DFT results

| formula | space group | system | functional | d_min(F-Rh) [Å] | distance from F to the nearest ideal Rh lattice site [Å] |
|---|---|---|---|---|---|
| elemental rhodium | Fm3̄m | fluorine interstitial, most favorable position, F 4-fold coordinated by Rh | DFT (r2SCAN) | 1.99 | 1.65 |